Calculated properties

[PET-OMat-S (machine-learned potential)] SrCa₂N₂ in P-3m1: elastic tensor component C44 = 44.93 GPa, Poisson's ratio from the Hill-averaged bulk and shear moduli = 0.302, longitudinal sound velocity vl (polycrystalline) = 5.393 km s⁻¹, aggregate shear-wave velocity VS = 2.873 km s⁻¹, Debye temperature from elastic constants = 358.3 K
[SevenNet-0 (machine-learned potential)] Al₂NP in P-4m2, germanium dopant on a nitrogen site (Ge_N), site fraction 1/8: substitution energy = 2.04 eV
[r2SCAN] V₃WRu₂, (010)-oriented slab, ~13 Å thick ({110} of the parent cubic lattice), outermost Ru replaced by Fe (remark: doubtful: the cells may be in different spin or electronic states, so their differences needn't come from the stated change): density of states within about 0.2 eV of the Fermi energy = 0.754 states/eV per atom
[MACE-MPA-0 (machine-learned potential)] TaS₅ in P2₁/m, 2D slab, 1 ML (remark: doubtful: it includes the strain energy of another functional's geometry): ΔHf = -0.46 eV/atom